## YSc2Al3N6 [C2/m, #12], neutral missing nitrogen atom (site 2 of 2), 36-site supercell
vdW-DF results
calculated gap between filled and empty levels: 0.000 eV

## B2 AlPd [Pm-3m], neutral Pd vacancy, 32-atom cell
PBE results
density of states within about 0.4 eV of the Fermi level: 0.319 states/eV per atom

## aluminium trichloride, neutral missing chlorine atom in a sheet, 32-site supercell
PBEsol results
net spin moment of the cell: 1 μB
largest spin moment on one atom: 0.087 μB

## Rh2LiAuPb8 [P422, #89]
PET-OMAD-S (machine-learned potential) results
shear modulus (Hill average): 19.97 GPa
Young's modulus (Hill average): 54.40 GPa
highest zone-centre vibration of the computed cell: 310.6 cm⁻¹
energy of mixing from RhAuPb4 and RhLiPb4 in the I422 structure: -3.204 meV/atom

## diamond cubic elemental silicon(111) surface, H-capped slab of thickness 6.3 Å
rSCAN results
ionization energy: 5.10 eV

## ZnAg3(0001) surface [P6_3/mmc, #194], 11.6 Å slab
WC results
remark: doubtful: it includes the strain energy of another functional's geometry
surface energy: 1.01 J/m²

## TiVSi4(110) surface [F222, #22], 4.0 Å slab
PBEsol results
mean distance to the nearest neighbour: 2.482 Å
distance between the film's outermost nuclei: 2.336 Å
shortest distance between two atoms: 2.428 Å

## WCu(100) surface [P4/nmm, #129], 6.4 Å slab
PET-OMat-S (machine-learned potential) results
surface energy: 2.36 J/m²

## Rb2CaSnCl6 [R3, #146]
PBEsol results
calculated widest gap near the Fermi level: 3.554 eV
calculated gap between filled and empty levels: 3.554 eV

## BiSbAsPO10 [P1, #1]
PBEsol results
energy of mixing from BiSbAs2O10 and BiSbP2O10 in the P-1 structure: 5.585 meV/atom

## Ga3AsSb2(100) surface [I-4m2, #119], 6.3 Å slab
LDA results
mean distance to the nearest neighbour: 2.533 Å
distance between the film's outermost nuclei: 4.795 Å
shortest distance between two atoms: 2.436 Å

## Ta2MoSi6(001) surface [C222, #21], 19.6 Å slab
PBEsol results
work function: 4.04 eV